DFT results

Compound	System	Theory	Remark	Result
N_O + H near the a-Al2O3/bixbyite-In2O3(001) interface	at a depth of 2.5 Å from interface 1 in bixbyite In2O3	HSE	one site in one model; the passivant doesn't stay bonded at the defect; this method missed its lab check	isotropic 14N hyperfine parameter at the most spin-polarized atom in charge state +4 21.1 MHz
model 2 of the a-SiO2/a-InGaZnO4 interface with a nearby O vacancy and added N	z = 1.7 Å into amorphous SiO2, with z = 0 at interface 1	HSE	one site in one model; this method missed its lab check	isotropic 14N hyperfine parameter at the most spin-polarized atom in charge state 0 26.5 MHz
V_O with added N near the a-HfO2/a-InGa3Zn2O8 interface	z = 2.0 Å into amorphous HfO2, with z = 0 at interface 1	HSE	one site in one model; this method missed its lab check	isotropic 14N hyperfine parameter at the most spin-polarized atom in charge state 0 30.3 MHz
near-interface N dangling bond with three Ga back bonds for SiO2 on polar-oriented Al0.25Ga0.75N	N-face Al0.25Ga0.75N(000-1)/SiO2, interface no. 2, 1.1 Å on the Al0.25Ga0.75N side	HSE	one site in one model; this method missed its lab check	isotropic 14N hyperfine parameter at the most spin-polarized atom in charge state 0 36.3 MHz